Relaxed structures from a DFT study of a neutral P atom on N's site in H-covered GaN(0001)-2×2 with N adatoms

They can include metastable forms and reference structures, such as a clean host or a free molecule. Learned potentials proposed many of the starting structures, and made any amorphous part.

A slab (B3F9Ga60H15N62P), relaxed in r2SCAN+rVV10 with the first 45 atoms held:
150
Lattice="11.0051 0 0 -5.5026 9.5307 0 0 0 27.5" pbc="T T F"
F 0.544 0.077 6
F 2.546 1.078 6
F 7.915 2.021 6
F 6.047 3.254 6
F 8.049 4.255 6
F 2.412 5.198 6
F 0.545 6.431 6
F 2.546 7.432 6
F -3.091 8.375 6
B 1.834 0 6.457
B 7.337 3.177 6.457
B 1.834 6.354 6.457
H 7.337 0 6.987
H -0.917 1.588 6.987
H 4.586 1.588 6.987
H 1.834 3.177 6.987
H -0.917 4.765 6.987
H 4.585 4.765 6.987
H -3.668 6.354 6.987
H -0.917 7.942 6.987
H 4.585 7.942 6.987
N 1.834 0 7.997
N 7.337 0 7.997
N -0.917 1.588 7.997
N 4.586 1.588 7.997
N 1.834 3.177 7.997
N 7.337 3.177 7.997
N -0.917 4.765 7.997
N 4.585 4.765 7.997
N -3.668 6.354 7.997
N 1.834 6.354 7.997
N -0.917 7.942 7.997
N 4.585 7.942 7.997
Ga 3.668 0 8.635
Ga 9.171 0 8.635
Ga 0.917 1.588 8.635
Ga 6.42 1.588 8.635
Ga -1.834 3.177 8.635
Ga 3.668 3.177 8.635
Ga 0.917 4.765 8.635
Ga 6.42 4.765 8.635
Ga -1.834 6.354 8.635
Ga 3.668 6.354 8.635
Ga -4.585 7.942 8.635
Ga 0.917 7.942 8.635
N 3.676 0 10.576
N 9.171 0 10.568
N 0.915 1.595 10.583
N 6.416 1.582 10.576
N -1.828 3.178 10.576
N 3.668 3.177 10.568
N 0.915 4.759 10.576
N 6.414 4.771 10.583
N -1.834 6.353 10.568
N 3.675 6.353 10.576
N 0.915 7.946 10.583
N 6.416 7.937 10.576
Ga 7.337 0.003 11.23
Ga 4.586 1.589 11.225
Ga 10.085 1.59 11.23
Ga 1.836 3.182 11.234
Ga 7.338 3.174 11.213
Ga -0.914 4.764 11.225
Ga 4.58 4.767 11.234
Ga 1.837 6.348 11.217
Ga -3.668 6.357 11.23
Ga -0.92 7.943 11.23
Ga 4.586 7.94 11.225
Ga -3.666 9.528 11.213
N 7.343 0.006 13.171
N 4.584 1.592 13.162
N 10.08 1.588 13.171
N 1.843 3.189 13.176
N 7.34 3.169 13.162
N -0.915 4.766 13.162
N 4.571 4.764 13.176
N 1.841 6.341 13.167
N -3.664 6.361 13.171
N -0.926 7.939 13.171
N 4.584 7.941 13.162
N -3.663 9.524 13.162
Ga 3.675 0.01 13.819
Ga 0.921 1.592 13.782
Ga 6.408 1.588 13.819
Ga -1.831 3.189 13.819
Ga 3.675 3.166 13.84
Ga 0.906 4.767 13.835
Ga 6.415 4.764 13.782
Ga -1.829 6.342 13.824
Ga 3.673 6.364 13.835
Ga 0.921 7.935 13.782
Ga 6.408 7.945 13.819
Ga 3.676 9.52 13.824
N 0.924 1.599 15.698
N 6.407 4.765 15.698
N 0.924 7.931 15.698
N 3.685 0.016 15.769
N 6.398 1.582 15.769
N -1.829 3.199 15.769
N 3.682 3.153 15.795
N 0.89 4.765 15.792
N -1.828 6.331 15.772
N 3.682 6.378 15.792
N 6.398 7.949 15.77
N 3.685 9.514 15.772
Ga 1.829 0.022 16.358
Ga -0.895 1.595 16.358
Ga 1.828 3.167 16.394
Ga 7.32 3.192 16.358
Ga 4.597 4.766 16.394
Ga 7.32 6.338 16.358
Ga 1.829 6.363 16.394
Ga -0.895 7.936 16.358
Ga 1.829 9.508 16.358
Ga 4.593 1.575 16.511
Ga -0.931 4.765 16.512
Ga 4.593 7.954 16.512
N 1.825 0.052 18.258
N -0.867 1.607 18.258
N 1.827 3.164 18.307
N 7.296 3.211 18.258
N 4.601 4.766 18.306
N 7.296 6.32 18.258
N 1.827 6.367 18.306
N -0.867 7.924 18.258
N 1.825 9.478 18.258
N 4.609 1.547 18.664
N -0.964 4.765 18.663
N 4.609 7.983 18.663
Ga 9.098 0.16 19.02
Ga 0.921 1.595 19.014
Ga 6.594 1.572 19.022
Ga 9.069 3.033 19.022
Ga 6.412 4.765 19.014
Ga -1.936 6.497 19.021
Ga 0.921 7.936 19.014
Ga -4.411 7.959 19.022
Ga -1.907 9.371 19.022
Ga 3.636 3.233 19.056
Ga 0.982 4.765 19.057
Ga 3.636 6.297 19.057
N 8.254 1.589 20.237
N -2.751 7.942 20.237
H 0.893 1.547 20.586
H 6.467 4.765 20.585
H 0.893 7.983 20.585
P 2.752 4.765 20.74
H 8.254 1.589 21.253
H -2.751 7.942 21.253
H 2.751 4.767 22.155

A slab (B3F9Ga60H15N62P), relaxed in r2SCAN+rVV10 with the first 45 atoms held:
150
Lattice="11.0051 0 0 -5.5026 9.5307 0 0 0 27.5" pbc="T T F"
F 0.544 0.077 6
F 2.546 1.078 6
F 7.915 2.021 6
F 6.047 3.254 6
F 8.049 4.255 6
F 2.412 5.198 6
F 0.545 6.431 6
F 2.546 7.432 6
F -3.091 8.375 6
B 1.834 0 6.457
B 7.337 3.177 6.457
B 1.834 6.354 6.457
H 7.337 0 6.987
H -0.917 1.588 6.987
H 4.586 1.588 6.987
H 1.834 3.177 6.987
H -0.917 4.765 6.987
H 4.585 4.765 6.987
H -3.668 6.354 6.987
H -0.917 7.942 6.987
H 4.585 7.942 6.987
N 1.834 0 7.997
N 7.337 0 7.997
N -0.917 1.588 7.997
N 4.586 1.588 7.997
N 1.834 3.177 7.997
N 7.337 3.177 7.997
N -0.917 4.765 7.997
N 4.585 4.765 7.997
N -3.668 6.354 7.997
N 1.834 6.354 7.997
N -0.917 7.942 7.997
N 4.585 7.942 7.997
Ga 3.668 0 8.635
Ga 9.171 0 8.635
Ga 0.917 1.588 8.635
Ga 6.42 1.588 8.635
Ga -1.834 3.177 8.635
Ga 3.668 3.177 8.635
Ga 0.917 4.765 8.635
Ga 6.42 4.765 8.635
Ga -1.834 6.354 8.635
Ga 3.668 6.354 8.635
Ga -4.585 7.942 8.635
Ga 0.917 7.942 8.635
N 3.676 0.001 10.576
N 9.172 0.001 10.569
N 0.914 1.594 10.582
N 6.416 1.583 10.576
N -1.827 3.176 10.577
N 3.669 3.176 10.568
N 0.915 4.761 10.577
N 6.416 4.77 10.582
N -1.835 6.354 10.569
N 3.674 6.354 10.577
N 0.913 7.948 10.582
N 6.417 7.935 10.576
Ga 7.338 0.004 11.229
Ga -0.918 1.59 11.234
Ga 4.586 1.587 11.229
Ga 1.835 3.181 11.229
Ga 7.339 3.173 11.213
Ga -0.916 4.764 11.223
Ga 4.581 4.766 11.229
Ga -3.669 6.355 11.234
Ga 1.835 6.352 11.217
Ga -0.921 7.944 11.229
Ga 4.586 7.941 11.223
Ga -3.666 9.527 11.213
N 7.344 0.009 13.17
N 4.585 1.589 13.17
N 10.085 1.587 13.178
N 1.841 3.186 13.17
N 7.343 3.167 13.161
N -0.918 4.766 13.16
N 4.574 4.764 13.17
N -3.666 6.356 13.178
N 1.836 6.351 13.169
N -0.929 7.941 13.17
N 4.585 7.943 13.16
N -3.663 9.521 13.161
Ga 3.67 0.006 13.826
Ga 0.93 1.587 13.788
Ga 6.414 1.59 13.826
Ga -1.83 3.188 13.82
Ga 3.672 3.171 13.831
Ga 0.906 4.766 13.82
Ga 6.415 4.754 13.788
Ga -1.827 6.343 13.825
Ga 3.674 6.364 13.82
Ga 6.408 7.944 13.82
Ga 0.912 7.951 13.788
Ga 3.674 9.519 13.825
N 0.946 1.588 15.707
N 6.405 4.74 15.707
N 0.903 7.967 15.707
N 3.675 0.011 15.776
N 6.407 1.589 15.776
N -1.819 3.196 15.772
N 3.675 3.165 15.779
N 0.894 4.769 15.772
N -1.825 6.331 15.775
N 3.677 6.376 15.772
N 6.396 7.939 15.772
N 3.684 9.512 15.775
Ga -0.877 1.589 16.341
Ga 7.317 6.319 16.342
Ga 1.814 6.388 16.342
Ga 1.832 0.003 16.396
Ga 1.831 3.174 16.395
Ga 7.336 3.18 16.396
Ga 4.59 4.766 16.395
Ga -0.913 7.942 16.395
Ga 1.833 9.527 16.396
Ga 4.586 1.588 16.482
Ga -0.917 4.765 16.491
Ga 4.586 7.942 16.491
N -0.821 1.589 18.232
N 7.288 6.271 18.232
N 1.786 6.437 18.232
N 1.771 3.206 18.304
N 7.394 3.217 18.304
N 4.592 4.835 18.304
N -0.911 7.873 18.304
N -3.731 9.501 18.304
N 1.891 9.491 18.304
N -0.917 4.765 18.688
N 4.585 7.942 18.687
Ga 9.193 0.134 19.019
Ga 0.953 1.589 19.011
P 4.585 1.588 19.04
Ga 9.192 3.043 19.02
Ga 6.401 4.734 19.011
Ga 1.023 4.851 19.02
Ga 3.542 6.305 19.02
Ga -1.961 6.402 19.019
Ga -4.48 7.857 19.02
Ga 0.899 7.974 19.012
Ga 6.853 1.589 19.209
Ga 3.452 3.552 19.208
Ga -2.051 9.156 19.209
N 8.485 1.589 20.299
N 2.636 4.965 20.299
N -2.867 7.742 20.298
H 0.928 1.589 20.587
H 6.414 4.756 20.587
H 0.912 7.951 20.588
H 8.49 1.59 21.313
H 2.634 4.969 21.313
H -2.869 7.738 21.313

A slab (B3F9Ga60H15N62P), relaxed in r2SCAN+rVV10 with the first 45 atoms held:
150
Lattice="11.0051 0 0 -5.5026 9.5307 0 0 0 27.5" pbc="T T F"
F 0.544 0.077 6
F 2.546 1.078 6
F 7.915 2.021 6
F 6.047 3.254 6
F 8.049 4.255 6
F 2.412 5.198 6
F 0.545 6.431 6
F 2.546 7.432 6
F -3.091 8.375 6
B 1.834 0 6.457
B 7.337 3.177 6.457
B 1.834 6.354 6.457
H 7.337 0 6.987
H -0.917 1.588 6.987
H 4.586 1.588 6.987
H 1.834 3.177 6.987
H -0.917 4.765 6.987
H 4.585 4.765 6.987
H -3.668 6.354 6.987
H -0.917 7.942 6.987
H 4.585 7.942 6.987
N 1.834 0 7.997
N 7.337 0 7.997
N -0.917 1.588 7.997
N 4.586 1.588 7.997
N 1.834 3.177 7.997
N 7.337 3.177 7.997
N -0.917 4.765 7.997
N 4.585 4.765 7.997
N -3.668 6.354 7.997
N 1.834 6.354 7.997
N -0.917 7.942 7.997
N 4.585 7.942 7.997
Ga 3.668 0 8.635
Ga 9.171 0 8.635
Ga 0.917 1.588 8.635
Ga 6.42 1.588 8.635
Ga -1.834 3.177 8.635
Ga 3.668 3.177 8.635
Ga 0.917 4.765 8.635
Ga 6.42 4.765 8.635
Ga -1.834 6.354 8.635
Ga 3.668 6.354 8.635
Ga -4.585 7.942 8.635
Ga 0.917 7.942 8.635
N 3.677 0 10.575
N 0.914 1.594 10.585
N 6.418 1.583 10.577
N -1.829 3.179 10.575
N 3.669 3.177 10.569
N 0.914 4.76 10.577
N 6.417 4.77 10.584
N -1.834 6.355 10.568
N 3.675 6.354 10.575
N 0.913 7.948 10.584
N 6.416 7.934 10.576
N 3.667 9.529 10.568
Ga 7.336 0.004 11.233
Ga 4.588 1.587 11.224
Ga 10.08 1.59 11.226
Ga 1.836 3.182 11.231
Ga 7.34 3.173 11.218
Ga -0.917 4.765 11.224
Ga 4.582 4.769 11.231
Ga -3.667 6.356 11.233
Ga 1.838 6.352 11.215
Ga -0.921 7.944 11.234
Ga 4.586 7.939 11.225
Ga -3.664 9.523 11.21
N 7.34 0.008 13.175
N 4.588 1.589 13.161
N 10.068 1.588 13.165
N 1.841 3.186 13.177
N 7.345 3.168 13.169
N -0.919 4.768 13.161
N 4.576 4.769 13.173
N 1.843 6.348 13.164
N -3.66 6.359 13.175
N -0.929 7.943 13.178
N 4.583 7.94 13.162
N -3.658 9.514 13.156
Ga 3.674 0.015 13.831
Ga 0.911 1.574 13.753
Ga 6.409 1.591 13.83
Ga -1.826 3.191 13.832
Ga 3.685 3.168 13.822
Ga 0.903 4.776 13.817
Ga 6.421 4.762 13.787
Ga -1.827 6.344 13.835
Ga 3.673 6.364 13.837
Ga 0.917 7.94 13.786
Ga 6.407 7.94 13.822
Ga 3.673 9.516 13.826
N 0.903 1.563 15.661
N 6.419 4.759 15.702
N 0.913 7.938 15.702
N 3.681 0.036 15.79
N 6.397 1.593 15.784
N -1.81 3.205 15.79
N 3.691 3.159 15.775
N 0.891 4.776 15.771
N -1.819 6.335 15.787
N 3.678 6.37 15.796
N 6.392 7.936 15.77
N 3.677 9.503 15.773
Ga 1.815 3.145 16.277
Ga 1.818 0.011 16.366
Ga -0.899 1.58 16.366
Ga 7.337 3.194 16.377
Ga 4.607 4.764 16.393
Ga 7.326 6.335 16.363
Ga 1.822 6.371 16.393
Ga -0.902 7.951 16.377
Ga 1.823 9.512 16.363
Ga 4.593 1.6 16.54
Ga -0.91 4.777 16.54
Ga 4.587 7.944 16.523
N 10.051 1.54 18.258
N 7.338 3.21 18.277
N 4.679 4.814 18.299
N 7.325 6.302 18.26
N 1.829 6.459 18.298
N -0.889 7.959 18.277
N -3.692 9.474 18.258
N 1.795 9.495 18.26
P 1.743 3.02 18.532
N 4.596 7.96 18.686
N 4.66 1.584 18.778
N -0.958 4.828 18.779
Ga 9.036 0.111 19.047
Ga 6.474 4.766 19.018
Ga -4.422 7.881 19.048
Ga 0.89 7.99 19.018
Ga 6.617 1.585 19.061
Ga 9.103 3.036 19.06
Ga 3.62 6.271 19.071
Ga -1.936 6.522 19.06
Ga -1.923 9.401 19.059
Ga 0.69 1.195 19.206
Ga 3.809 3.389 19.228
Ga 1.032 4.994 19.231
N 8.256 1.572 20.273
N -2.767 7.935 20.273
N 2.891 5.012 20.405
H 6.475 4.75 20.596
H 0.879 7.981 20.595
H 0.457 0.791 20.697
H 8.238 1.555 21.289
H -2.772 7.912 21.289
H 2.978 5.163 21.409

A slab (B3F9Ga60H15N62P), relaxed in r2SCAN+rVV10 with the first 45 atoms held:
150
Lattice="11.0051 0 0 -5.5026 9.5307 0 0 0 27.5" pbc="T T F"
F 0.544 0.077 6
F 2.546 1.078 6
F 7.915 2.021 6
F 6.047 3.254 6
F 8.049 4.255 6
F 2.412 5.198 6
F 0.545 6.431 6
F 2.546 7.432 6
F -3.091 8.375 6
B 1.834 0 6.457
B 7.337 3.177 6.457
B 1.834 6.354 6.457
H 7.337 0 6.987
H -0.917 1.588 6.987
H 4.586 1.588 6.987
H 1.834 3.177 6.987
H -0.917 4.765 6.987
H 4.585 4.765 6.987
H -3.668 6.354 6.987
H -0.917 7.942 6.987
H 4.585 7.942 6.987
N 1.834 0 7.997
N 7.337 0 7.997
N -0.917 1.588 7.997
N 4.586 1.588 7.997
N 1.834 3.177 7.997
N 7.337 3.177 7.997
N -0.917 4.765 7.997
N 4.585 4.765 7.997
N -3.668 6.354 7.997
N 1.834 6.354 7.997
N -0.917 7.942 7.997
N 4.585 7.942 7.997
Ga 3.668 0 8.635
Ga 9.171 0 8.635
Ga 0.917 1.588 8.635
Ga 6.42 1.588 8.635
Ga -1.834 3.177 8.635
Ga 3.668 3.177 8.635
Ga 0.917 4.765 8.635
Ga 6.42 4.765 8.635
Ga -1.834 6.354 8.635
Ga 3.668 6.354 8.635
Ga -4.585 7.942 8.635
Ga 0.917 7.942 8.635
N 9.171 0 10.573
N 0.906 1.584 10.579
N 6.43 1.581 10.57
N -1.829 3.177 10.582
N 3.668 3.177 10.571
N 0.906 4.77 10.571
N 6.429 4.772 10.579
N -1.834 6.354 10.573
N 3.67 6.366 10.571
N 0.915 7.946 10.59
N 6.417 7.938 10.582
N -1.833 9.518 10.57
Ga 7.34 0 11.242
Ga 4.6 1.564 11.19
Ga 10.079 1.59 11.241
Ga 1.809 3.181 11.198
Ga 7.338 3.172 11.229
Ga -0.921 4.764 11.235
Ga 4.594 4.789 11.198
Ga 1.837 6.349 11.229
Ga -3.665 6.362 11.241
Ga -0.919 7.94 11.242
Ga 4.589 7.945 11.235
Ga -3.665 9.528 11.229
N 4.606 1.552 13.11
N 1.801 3.187 13.126
N 4.593 4.8 13.126
N 1.847 0.001 13.187
N 7.344 0.001 13.187
N 10.07 1.591 13.186
N 7.329 3.167 13.187
N -0.924 4.764 13.176
N 1.845 6.334 13.189
N -3.662 6.37 13.186
N -0.922 7.936 13.187
N 4.59 7.948 13.176
Ga 3.675 3.166 13.614
Ga 0.913 1.595 13.803
Ga -1.84 3.189 13.848
Ga 0.898 4.759 13.849
Ga 6.416 4.772 13.803
Ga -1.829 6.343 13.842
Ga 3.683 6.367 13.849
Ga 0.922 7.933 13.804
Ga 6.412 7.953 13.848
Ga 3.675 9.52 13.842
Ga 3.686 0.011 13.85
Ga 6.401 1.578 13.85
N 0.848 1.56 15.725
N 6.479 4.811 15.725
N 0.93 7.92 15.725
N 6.447 1.539 15.811
P 3.686 3.146 15.837
N -1.845 3.201 15.808
N 0.82 4.792 15.816
N -1.821 6.333 15.795
N 3.694 6.451 15.816
N 6.404 7.963 15.809
N -1.805 9.482 15.811
N 3.68 9.509 15.795
Ga 1.84 0.036 16.404
Ga 10.055 1.581 16.399
Ga 7.303 3.19 16.404
Ga -3.645 6.379 16.399
Ga 1.835 6.352 16.41
Ga -0.879 7.896 16.401
Ga 1.855 9.475 16.401
Ga 1.586 3.157 16.501
Ga 4.727 4.971 16.501
Ga -0.97 4.777 16.555
Ga 4.602 7.994 16.555
Ga 4.706 1.379 16.697
N 1.822 0.048 18.312
N -0.888 1.592 18.303
N 7.301 3.211 18.312
N 7.319 6.331 18.303
N 1.817 6.383 18.314
N -0.872 7.939 18.31
N 1.814 9.49 18.31
N 1.745 3.138 18.402
N 4.663 4.824 18.402
N 4.606 1.553 18.824
N -0.937 4.775 18.762
N 4.587 7.965 18.762
Ga 0.919 7.939 19.046
Ga 9.086 0.149 19.087
Ga 0.884 1.556 19.093
Ga 6.601 1.583 19.117
Ga 9.081 3.039 19.076
Ga 3.576 3.337 19.06
Ga 1.061 4.788 19.133
Ga 6.464 4.778 19.093
Ga 3.577 6.24 19.132
Ga -1.921 6.501 19.087
Ga -4.421 7.951 19.076
Ga -1.92 9.371 19.117
N 8.261 1.591 20.303
N 2.736 4.793 20.324
N -2.756 7.938 20.303
H 0.922 7.934 20.623
H 0.838 1.469 20.663
H 6.563 4.774 20.663
H 8.263 1.592 21.319
H 2.748 4.771 21.34
H -2.759 7.936 21.319

A slab (B3F9Ga60H15N62P), relaxed in r2SCAN+rVV10 with the first 45 atoms held:
150
Lattice="11.0051 0 0 -5.5026 9.5307 0 0 0 27.5" pbc="T T F"
F 0.544 0.077 6
F 2.546 1.078 6
F 7.915 2.021 6
F 6.047 3.254 6
F 8.049 4.255 6
F 2.412 5.198 6
F 0.545 6.431 6
F 2.546 7.432 6
F -3.091 8.375 6
B 1.834 0 6.457
B 7.337 3.177 6.457
B 1.834 6.354 6.457
H 7.337 0 6.987
H -0.917 1.588 6.987
H 4.586 1.588 6.987
H 1.834 3.177 6.987
H -0.917 4.765 6.987
H 4.585 4.765 6.987
H -3.668 6.354 6.987
H -0.917 7.942 6.987
H 4.585 7.942 6.987
N 1.834 0 7.997
N 7.337 0 7.997
N -0.917 1.588 7.997
N 4.586 1.588 7.997
N 1.834 3.177 7.997
N 7.337 3.177 7.997
N -0.917 4.765 7.997
N 4.585 4.765 7.997
N -3.668 6.354 7.997
N 1.834 6.354 7.997
N -0.917 7.942 7.997
N 4.585 7.942 7.997
Ga 3.668 0 8.635
Ga 9.171 0 8.635
Ga 0.917 1.588 8.635
Ga 6.42 1.588 8.635
Ga -1.834 3.177 8.635
Ga 3.668 3.177 8.635
Ga 0.917 4.765 8.635
Ga 6.42 4.765 8.635
Ga -1.834 6.354 8.635
Ga 3.668 6.354 8.635
Ga -4.585 7.942 8.635
Ga 0.917 7.942 8.635
N 0.914 1.594 10.587
N 6.416 1.583 10.583
N -1.837 3.19 10.57
N 3.684 3.179 10.562
N 0.907 4.774 10.57
N 6.416 4.771 10.59
N -1.834 6.353 10.575
N 3.675 6.354 10.583
N 0.914 7.948 10.59
N 6.41 7.922 10.57
N -1.812 9.529 10.57
N 3.659 9.518 10.562
Ga 7.332 0.003 11.245
Ga 4.586 1.587 11.24
Ga 10.053 1.59 11.191
Ga 1.851 3.208 11.191
Ga 7.334 3.173 11.228
Ga -0.916 4.764 11.24
Ga 4.584 4.771 11.245
Ga -3.665 6.353 11.245
Ga 1.839 6.355 11.228
Ga -0.918 7.939 11.245
Ga 4.586 7.941 11.24
Ga -3.651 9.5 11.174
N 10.03 1.587 13.114
N 1.865 3.226 13.114
N -3.639 9.48 13.104
N 7.337 0.01 13.191
N 4.575 1.589 13.187
N 7.335 3.166 13.182
N -0.912 4.757 13.187
N 4.577 4.771 13.191
N 1.845 6.349 13.182
N -3.657 6.357 13.191
N -0.926 7.934 13.191
N 4.59 7.952 13.187
Ga 0.918 1.586 13.531
Ga 3.668 0.002 13.849
Ga -1.834 3.179 13.849
Ga 0.916 4.766 13.849
Ga 6.421 4.763 13.802
Ga -4.587 7.944 13.849
Ga 0.918 7.94 13.802
Ga 6.4 1.589 13.853
Ga 3.67 3.174 13.853
Ga -1.823 6.335 13.857
Ga 3.677 6.371 13.853
Ga 3.67 9.528 13.854
P 0.918 1.587 15.712
N 6.42 4.764 15.719
N 0.918 7.941 15.719
N 6.378 1.588 15.815
N 3.742 3.201 15.818
N 9.113 3.228 15.815
N 0.902 4.841 15.815
N -1.813 6.317 15.818
N 3.69 6.39 15.815
N 6.405 7.866 15.815
N -1.761 9.506 15.815
N 3.611 9.479 15.818
Ga 7.279 3.202 16.416
Ga 4.637 4.803 16.416
Ga 7.344 6.29 16.416
Ga 1.842 6.417 16.416
Ga -0.865 7.904 16.416
Ga 1.776 9.505 16.416
Ga 9.877 1.588 16.5
Ga 1.94 3.36 16.5
Ga -3.562 9.347 16.5
Ga 4.57 1.588 16.557
Ga -0.908 4.75 16.557
Ga 4.594 7.955 16.557
N 7.303 3.211 18.322
N 4.632 4.777 18.322
N 7.324 6.307 18.322
N 1.822 6.4 18.322
N -0.87 7.93 18.322
N 1.8 9.496 18.322
N -0.918 1.588 18.385
N 1.835 3.178 18.385
N -3.668 9.529 18.386
N 4.577 1.588 18.781
N -0.912 4.757 18.781
N 4.59 7.949 18.781
Ga 0.917 1.588 19.031
Ga 9.062 0.135 19.137
Ga 6.566 1.588 19.1
Ga 9.062 3.041 19.137
Ga 3.606 3.339 19.137
Ga 1.089 4.792 19.137
Ga 6.42 4.765 19.066
Ga 3.596 6.227 19.1
Ga -1.907 6.48 19.099
Ga -4.413 7.915 19.137
Ga 0.917 7.942 19.066
Ga -1.896 9.368 19.137
N 8.195 1.588 20.34
N 2.781 4.816 20.34
N -2.722 7.891 20.34
H 0.917 1.588 20.613
H 6.42 4.765 20.642
H 0.917 7.942 20.642
H 8.161 1.588 21.356
H 2.798 4.845 21.356
H -2.704 7.861 21.356

A slab (B3F9Ga60H15N62P), relaxed in r2SCAN+rVV10 with the first 45 atoms held:
150
Lattice="11.0051 0 0 -5.5026 9.5307 0 0 0 27.5" pbc="T T F"
F 0.544 0.077 6
F 2.546 1.078 6
F 7.915 2.021 6
F 6.047 3.254 6
F 8.049 4.255 6
F 2.412 5.198 6
F 0.545 6.431 6
F 2.546 7.432 6
F -3.091 8.375 6
B 1.834 0 6.457
B 7.337 3.177 6.457
B 1.834 6.354 6.457
H 7.337 0 6.987
H -0.917 1.588 6.987
H 4.586 1.588 6.987
H 1.834 3.177 6.987
H -0.917 4.765 6.987
H 4.585 4.765 6.987
H -3.668 6.354 6.987
H -0.917 7.942 6.987
H 4.585 7.942 6.987
N 1.834 0 7.997
N 7.337 0 7.997
N -0.917 1.588 7.997
N 4.586 1.588 7.997
N 1.834 3.177 7.997
N 7.337 3.177 7.997
N -0.917 4.765 7.997
N 4.585 4.765 7.997
N -3.668 6.354 7.997
N 1.834 6.354 7.997
N -0.917 7.942 7.997
N 4.585 7.942 7.997
Ga 3.668 0 8.635
Ga 9.171 0 8.635
Ga 0.917 1.588 8.635
Ga 6.42 1.588 8.635
Ga -1.834 3.177 8.635
Ga 3.668 3.177 8.635
Ga 0.917 4.765 8.635
Ga 6.42 4.765 8.635
Ga -1.834 6.354 8.635
Ga 3.668 6.354 8.635
Ga -4.585 7.942 8.635
Ga 0.917 7.942 8.635
N 6.456 1.581 10.547
N 3.65 3.209 10.539
N -1.846 9.496 10.547
N 9.179 0.001 10.576
N 0.924 1.593 10.601
N -1.82 3.174 10.584
N 0.913 4.766 10.584
N 6.412 4.761 10.601
N -1.839 6.348 10.576
N 3.67 6.358 10.584
N 6.416 7.928 10.584
N 0.91 7.955 10.601
Ga 4.587 1.587 11.031
Ga 7.35 3.17 11.238
Ga -0.916 4.763 11.236
Ga 1.833 6.355 11.236
Ga 4.587 7.94 11.236
Ga -3.669 9.516 11.238
Ga 7.348 0.004 11.255
Ga -0.913 1.589 11.253
Ga 1.832 3.189 11.255
Ga 4.576 4.774 11.255
Ga 7.335 6.35 11.253
Ga -0.927 7.935 11.255
N -0.908 1.587 13.206
P 4.585 1.59 13.218
N 1.778 3.233 13.208
N 7.415 3.198 13.199
N -0.917 4.766 13.178
N 4.565 4.842 13.208
N 7.334 6.345 13.206
N 1.83 6.361 13.197
N -0.938 7.862 13.207
N 4.585 7.943 13.178
N -3.726 9.473 13.199
N 1.914 9.508 13.207
Ga 0.936 1.586 13.823
Ga 6.412 4.748 13.823
Ga 0.91 7.955 13.823
Ga -1.777 3.197 13.868
Ga 0.872 4.806 13.868
Ga -1.845 6.293 13.873
Ga 3.656 6.414 13.868
Ga 6.374 7.903 13.868
Ga 3.727 9.509 13.873
Ga 6.647 1.589 13.956
Ga 3.555 3.373 13.962
Ga -1.949 9.334 13.956
N 0.924 1.587 15.746
N 6.417 4.759 15.746
N 0.915 7.947 15.746
N -1.81 3.201 15.831
N 0.884 4.773 15.831
N -1.824 6.32 15.834
N 3.678 6.386 15.831
N 6.387 7.933 15.831
N 3.693 9.505 15.834
N 6.448 1.588 15.895
N 3.655 3.201 15.898
N -1.848 9.506 15.895
Ga -0.894 1.588 16.424
Ga 7.325 6.334 16.424
Ga 1.823 6.373 16.424
Ga 1.799 0.01 16.452
Ga 4.586 1.587 16.531
Ga 1.798 3.165 16.452
Ga 7.346 3.212 16.452
Ga 4.613 4.791 16.452
Ga -0.889 7.917 16.451
Ga 1.842 9.494 16.452
Ga -0.916 4.764 16.59
Ga 4.586 7.941 16.59
N 1.798 0.039 18.35
N -0.878 1.588 18.326
N 1.798 3.137 18.35
N 7.321 3.227 18.35
N 4.638 4.777 18.35
N 7.317 6.32 18.326
N 1.815 6.387 18.327
N -0.865 7.93 18.349
N 1.818 9.479 18.349
N 4.586 1.588 18.758
N -0.917 4.765 18.776
N 4.586 7.942 18.776
Ga 9.092 0.144 19.111
Ga 0.904 1.588 19.088
Ga 6.585 1.588 19.091
Ga 9.092 3.032 19.112
Ga 3.586 3.32 19.091
Ga 1.082 4.769 19.112
Ga 6.427 4.776 19.088
Ga 3.583 6.213 19.112
Ga -1.919 6.494 19.111
Ga -4.421 7.938 19.112
Ga 0.924 7.93 19.088
Ga -1.917 9.387 19.091
N 8.26 1.588 20.319
N 2.749 4.77 20.319
N -2.754 7.937 20.319
H 0.886 1.588 20.663
H 6.436 4.792 20.663
H 0.933 7.914 20.663
H 8.257 1.588 21.335
H 2.75 4.767 21.335
H -2.752 7.939 21.335
